With r²SCAN+rVV10, we obtain for the (102) face of tetragonal SnIn<sub>2</sub>S [I-42d] a surface energy of 0.57 J m⁻². With r2SCAN meta-GGA, we obtain for the (111) face of antiperovskite ZnCo<sub>3</sub>N a surface energy of 1.83 J m⁻².